Computed values

MgTi₂Pd₉ [P4/mmm] was studied in rev-vdW-DF2, where its mean density of states in a window of roughly ±0.4 eV centred on E_F equals 0.627 states/eV per atom. Within HSE06, the (110) facet of Ta₅Mn₄Fe [P4/mmm] (4.3 Å thick layer) (remark: doubtful) is found to have a work function φ of 4.5 eV.